| Formula | Symmetry | Case | Theory | Remark | Result |
|---|---|---|---|---|---|
| polar o-phase (Pca21) ZrO2 (111) film with 5 layers of metal ions and vacuum on both sides | - | [001] polar axis, nitrogen replacing surface oxygen, 1 × (2 N for 3 O) per face per 46 Å² | r2SCAN+rVV10 | not checked against measurements; it may have no barrier to the lower form; only metastable | polar displacement in the middle of the film as a fraction of the bulk value, along the bulk displacement direction 43 %; abs. IP polar displacement, cations vs. anions, film center 0.138 Å; polar displacement of cations relative to anions at the film center, toward the positive surface 0.036 Å |
| ScNi2Ga | Fm-3m | - | PBEsol + Boltzmann transport | the same calculation in r2SCAN missed its lab check; the phonons aren't converged | phonon-limited electron mean free path at 295 K, calculated as ρλ divided by the phonon-limited resistivity 4.45 nm; λ_e (current-weighted, T = 295 K) 5.01 nm |
| bare Cu(111) substrate | - | ordered monolayer of the alcohol C12H26O (R-OH → RO* + ½ H2, R = dodecyl), grafting density 5.21 molecules/nm², 2 per simulation cell | optB88-vdW on rev-vdW-DF2 geometries | not checked against measurements | per-molecule reaction energy ΔE_r (from the uncoated surface and gaseous reactant, ΔE_r < 0 favorable) -1.53 eV |
| reaction Rh(acac)3(g) + 12 O2(g) → Rh(s) + 15 CO2(g) + 21/2 H2(g) | - | acac: acetylacetonate | ωB97M(2) with measured sublimation enthalpies | the same calculation in ωB97M-V missed its lab check | reaction enthalpy at 298 K -48.84 eV |
| gas-phase dissociative ionization e⁻ + SiMe2(NMe2) → SiMe2 + NMe2⁺ + 2 e⁻ | - | - | CCSD(T)//ωB97X-D3(BJ) | not checked against measurements; a ground state's spin is unsure; the ion is taken intact, though it has a lower isomer | thermochemical reaction threshold ΔE(0 K) 11.86 eV |
| one H2 molecule on free-standing monolayer 1H-WS2 with one S vacancy in the upper face | - | - | r2SCAN+rVV10 | r2SCAN+rVV10 missed its lab check on the few such cases measured; one such state, which may not be the lowest | energy relative to the free gas (dissociated and chemisorbed) -0.31 eV |
| I atom loss from the rearranged gas-phase CHI3⁺ ion to give CHI2⁺ | - | - | ωB97M-V//ωB97X-D3(BJ) | not checked against measurements | reaction energy for dissociation at 0 K 0.58 eV |
| substrate-free film of 14 cation planes cut parallel to (210) from a halite-type MgO crystal (Fm-3m) | - | before adsorption | r2SCAN+rVV10 | not checked against measurements | interlayer spacing between cation layers 7 and 8 (numbered from the surface, averaged over both faces) 0.937 Å |
| isolated neutral P–Sb diatomic system | - | lowest electronic state found, head-on collision, vs. center-of-mass energy | scalar-relativistic LDA | not checked against measurements | closest-approach distance at 1 eV 1.706 Å; closest-approach distance at 3 eV 1.655 Å; closest-approach distance at 10 eV 1.528 Å; closest-approach distance at 30 eV 1.331 Å; closest-approach distance at 100 eV 1.047 Å; closest-approach distance at 300 eV 0.802 Å |
| CCHCH2CCCHC(ads) → CHCCCH2CHC(ads) + C(ads) on Ir(111) | - | - | rev-vdW-DF2 | not checked against measurements | reaction energy for separately adsorbed reactants and products 0.09 eV |
| monoclinic P21/c Hf0.5Zr0.5O2 with 12.5% of the cation sites substituted by V and 3.12% left vacant for charge compensation | - | stress-free, Zr14Hf13V4O64 SQS supercell, one configuration | PBEsol | not checked against measurements | energy relative to the polar orthorhombic Pca2_1 phase -65.2 meV per formula unit |
| initially bare monoclinic HfO2(-111), after replacing 1.5 O per nm² by 2 Br each | - | reaction O(surface) + Br2(g) → 2 Br(surface) + 1/2 O2(g), 1.31 nm² cell | r2SCAN+rVV10 | not checked against measurements | cumulative average reaction energy up to this coverage, starting from zero -0.94 eV |